{"compound": "4H-zinc(II) sulfide", "system": "started as P63mc (form 2)", "expt.": "band gap = 3.85 eV (4H)", "method": "PBE0@PBE", "calculated band-gap energy [eV]": 4.22}
{"compound": "rock-salt indium mononitride", "expt.": "InN (wurtzite, P63mc): band gap = 0.7 eV (298 K, approximate)", "method": "r²SCAN", "calculated lowest direct bandgap [eV]": 1.267}